{"compound": "CdCu2SiSe4", "space_group": "I-42m, no. 121", "method": "HSE06", "CBM effective mass [m_0]": 0.14}
{"compound": "Ag3PdNi", "space_group": "P2/m, no. 10", "system": "at 16 GPa", "method": "HSE06", "N(E) within ~0.2 eV of EF [states/eV per atom]": 0.251}
{"compound": "CuGeAsTe", "space_group": "R3m, no. 160", "system": "on the lattice of CuSiAsTe", "method": "HSE12+SOC", "N(E) within ~0.2 eV of EF [states/eV per atom]": 0.128}
{"compound": "Sc4InAl2N7", "space_group": "R3m, no. 160", "method": "PBEsol", "static εr": 37.0}
{"compound": "Mg4GeSiO8", "space_group": "P3m1", "method": "r2SCAN", "harmonic mean of the directional hole effective masses [m_0]": 3.886}
{"compound": "1T-PtS2", "space_group": "P-3m1", "system": "-1.5% biaxial strain in the (10-10) plane", "method": "LDA", "E(ε) − E(0) [meV/atom]": 3.914, "mean in-plane stress σ∥ (positive = tensile) [GPa]": -2.424}
{"compound": "Ba2WO5", "space_group": "Pnma, no. 62", "system": "+3% uniaxial strain along [001]", "method": "r2SCAN", "remark": "without LO-TO splitting", "highest-frequency Γ mode without LO–TO splitting [cm-1]": 841}
{"compound": "Rb3NbSe4", "space_group": "I-43m", "method": "PET-OMat-S (machine-learned potential)", "enthalpy of formation [eV/atom]": -1.10}